Calculated properties

marcasite-type RuAs₂(110) surface, outermost layer As, subsurface As and 2 Ru, from the bulk band edges by DFT (r2SCAN) → electron affinity χ 4.8 eV
GdCu₂O₄(111) surface (C2/c), outermost layer O, subsurface O and GdO, from the bulk band edges by DFT (r2SCAN) → electron affinity χ 4.8 eV
BeSe(001) surface (P4₂/mnm), outermost layer BeSe, subsurface BeSe, from the bulk band edges by DFT (r2SCAN) → electron affinity χ 2.7 eV
Ag₂Al₂Te₃Se(110) surface (C2), outermost layer Ag, subsurface Te, from the bulk band edges by hybrid DFT (HSE06) → electron affinity χ 3.5 eV